Computed values

When FeC6N2H6S2Cl2 (space group C2/c) is calculated with r2SCAN+rVV10, the computed band gap is 1.07 eV.
When Sr6YAl(BO3)6 (space group R-3) is calculated with r²SCAN, the computed band gap is 5.75 eV.
We ran HSE06 on Al1 O4 Ta1 (space group #12) and found that its computed band gap is 5.78 eV.
When Mg2 O8 Pt3 (space group #166) is calculated with HSE06, the computed band gap is 3.51 eV.
When I2 Na1 O4 Sb3 (space group #38) is calculated with HSE06, the computed band gap is 2.14 eV.
We ran HSE06 on Ge1 Mn1 O3 (space group #62) and found that its computed band gap is 2.84 eV.
We ran G0W0 with spin-orbit coupling on Ba1 La2 O4 (space group #227) and found that its computed band gap is 5.21 eV.
We ran r2SCAN+rVV10 on Bi1 In1 O2 (space group #194) and found that its computed band gap is 0.00 eV.
When orthorhombic SrH2 is calculated with r2SCAN+rVV10, the computed band gap is 3.59 eV.
When S (space group R-3) is calculated with HSE06, the computed band gap is 2.92 eV. When S (native sulfur, Fddd) is measured, the band gap is 2.6 eV (approximate).
We ran r²SCAN on Ba1 Be2 N2 (space group #140) and found that its computed band gap is 1.59 eV.
When GeAs2S6 (space group R3) is calculated with r2SCAN+rVV10, the computed band gap is 0.88 eV.
We ran HSE06 on Ca2 O3 V1 (space group #164) and found that its computed band gap is 3.12 eV.
When Ag1 Cs1 O6 P2 (space group #14) is calculated with HSE06, the computed band gap is 4.82 eV.
When KReO4 (space group I41/a) is calculated with HSE06, the computed band gap is 5.67 eV.
We ran HSE06 on Ca2 Fe1 Nd1 O6 (space group #7) (remark: 4f levels left out) and found that its computed band gap is 2.57 eV.